Computed values

Tl₂Cu₆Te₇ [Immm]
functional: r²SCAN
net spin moment: 0.0 Bohr magnetons per atom

NaTiSi2O6 [P-1]
functional: r2SCAN+U
site magnetic moment (max.): 0.69 Bohr magnetons
magnetic polarization J: 0.00 T
magnetic energy difference ΔE = E_other − EFM (lowest-energy other order): -6 meV per magnetic atom

lanthanum(III) iodide [Cmcm]
functional: PBEsol
calculated lowest direct bandgap: 1.96 eV

(POBr₃)(P₄O₈) [P1]
functional: r2SCAN+D4
heat of formation: -1.6 eV per atom

Na3InF6 [Fm-3m]
functional: HSE06
net spin moment: 0.0 Bohr magnetons per atom

Mn2Fe2O5 [Cmcm]
functional: r2SCAN+rVV10
heat of formation: -1.8 eV per atom

Er₃O₃BrCl₂ [C2/m]
functional: PBE
heat of formation: -3.0 eV per atom

Li₄UZrN₄ [P-3m1]
functional: r²SCAN
volumetric mass density: 6.33 g/cm^3
signed distance to the hull of all other phases (positive above): 42 meV atom⁻¹
E_coh per atom: 4.85 eV per atom
DOS at the Fermi level: 0.10 per eV per atom

Li2ZnO2 [C2]
functional: r²SCAN
volumetric mass density: 3.77 g/cm^3
E_coh per atom: 3.79 eV per atom

ReMn [Pnma], no spin
functional: r²SCAN
volumetric mass density: 15.82 g/cm^3
E_coh per atom: 5.10 eV per atom
DOS at the Fermi level: 1.033 per eV per atom

Cs₂MgNiH₆ [I4/mmm]
functional: r2SCAN+rVV10
site magnetic moment (max.): 1.23 Bohr magnetons
magnetic polarization J: 0.00 T
magnetic energy difference ΔE = E_other − EFM (lowest-energy other order): -128 meV per magnetic atom

Ba₁₃O [R3], no spin
functional: r²SCAN
heat of formation: -0.4 eV per atom

WIr3 [Pm-3m], (221) surface
functional: r²SCAN
surface energy γ: 2.9 J m⁻²

SrRuRhAs₂ [I-4m2]
functional: r²SCAN
volumetric mass density: 7.31 g/cm^3
E_coh per atom: 4.72 eV per atom
DOS at the Fermi level: 0.358 per eV per atom

Pd₂CuSn [Pmma]
functional: r²SCAN
average volume per atom: 15 A^3/atom

barium tellurite [P2₁/m]
functional: HSEsol
net spin moment: 0.0 Bohr magnetons per atom